Calculated properties

crystal, case, functional, remark, "E_t − E_V (+2/+1, m-HfO2) [eV]"
O vacancy near the interface of m-HfO2(001) on a-SiO2, "in monoclinic HfO2, 0.8 Å from interface 2, at a 2-Hf coordinated site", r²SCAN, one site in one model; a lower state of another sort isn't counted; the same calculation in HSE06 missed its lab check, 2.85